PBE gives Mg2Cu4SnSi (P-6m2) (1 + 1 superlattice) a calculated density of 5.930 g/cm3, a mean nearest-neighbour distance of 2.470 Å, a unit cell dimension a of 4.417 Å, a c of 7.451 Å, an avg. distance from Sn to its 14 NNs of 2.993 Å and an avg. distance from Si to its 14 NNs of 2.857 Å.
PBEsol gives Hf2SiGeO8 (I-4) a calculated density of 8.184 g/cm3, a mean nearest-neighbour distance of 1.786 Å, a unit cell dimension a of 4.779 Å, a c of 10.41 Å and an avg. distance from Hf to its 8 NNs of 2.178 Å.
r2SCAN predicts that Ta2W2GeSi7 (Pm) (2 + 2 superlattice) has a calculated density of 9.762 g/cm3, a mean nearest-neighbour distance of 2.629 Å, a unit cell dimension a of 8.001 Å, a cell parameter along the b axis of 4.613 Å, a c of 9.206 Å and a β (conventional cell) of 90.01 °.
PBEsol gives alpha-Ti (P63/mmc) a calculated density of 4.778 g/cm3, a mean nearest-neighbour distance of 2.838 Å, a unit cell dimension a of 2.893 Å, a c of 4.589 Å and an avg. distance from Ti to its 12 NNs of 2.866 Å. Experimentally, it has a density of 4.506 g/cm³ (α) and a = 2.95, c = 4.69 Å (hcp, 298 K).
PBE gives FeMo (P4/nmm) (2 + 2 superlattice) (remark: not the ground state) a calculated density of 9.181 g/cm3, a mean nearest-neighbour distance of 2.580 Å, a unit cell dimension a of 3.077 Å, a c of 5.800 Å, an avg. distance from Mo to its 8 NNs of 2.651 Å and an avg. distance from Fe to its 8 NNs of 2.580 Å. Measurements on FeMo (P42/mnm) find a density of 9 g/cm³.
PBEsol predicts that Hf2WMoSi4 (Pmm2) has a calculated density of 9.853 g/cm3, a mean nearest-neighbour distance of 2.631 Å, a unit cell dimension a of 3.151 Å, a cell parameter along the b axis of 8.159 Å, a c of 4.910 Å and an avg. distance from Hf to its 12 NNs of 2.867 Å.
PBEsol gives Ta4Nb2C3N3 (P-62m) (2 + 2 superlattice) a calculated density of 12.48 g/cm3, a mean nearest-neighbour distance of 2.209 Å, a unit cell dimension a of 5.156 Å, a c of 11.41 Å, an avg. distance from N to its 6 NNs of 2.238 Å and an avg. distance from C to its 6 NNs of 2.230 Å.
PBEsol predicts that HfZrV2Si2Ge2 (Pmm2) (2 + 2 superlattice) has a calculated density of 7.489 g/cm3, a mean nearest-neighbour distance of 2.624 Å, a unit cell dimension a of 3.989 Å, a cell parameter along the b axis of 13.41 Å, a c of 4.750 Å and an avg. distance from Zr to its 10 NNs of 2.822 Å.
PBE gives HfZrW2N4 (P-3m1) (2 + 2 superlattice) a calculated density of 12.96 g/cm3, a mean nearest-neighbour distance of 2.228 Å, a unit cell dimension a of 2.946 Å, a c of 23.64 Å, an avg. distance from Hf to its 6 NNs of 2.280 Å and an avg. distance from Zr to its 6 NNs of 2.323 Å.
r2SCAN predicts that HfSn3Se8 (R-3m) has a calculated density of 5.969 g/cm3, a mean nearest-neighbour distance of 2.702 Å, a unit cell dimension a of 7.740 Å, a c of 18.76 Å and an avg. distance from Se to its 3 NNs of 2.716 Å.
PBEsol predicts that Zr3Nb3Hg2 (R-3) (2 + 2 superlattice) has a calculated density of 10.19 g/cm3, a mean nearest-neighbour distance of 2.705 Å, a unit cell dimension a of 7.595 Å, a c of 18.65 Å, an avg. distance from Zr to its 14 NNs of 3.145 Å and an avg. distance from Nb to its 14 NNs of 3.105 Å.
PBE gives RuIr (P4/nmm) (2 + 2 superlattice) a calculated density of 17.21 g/cm3, a mean nearest-neighbour distance of 2.701 Å, a unit cell dimension a of 2.712 Å, a c of 7.694 Å, an avg. distance from Ir to its 12 NNs of 2.725 Å and an avg. distance from Ru to its 12 NNs of 2.705 Å.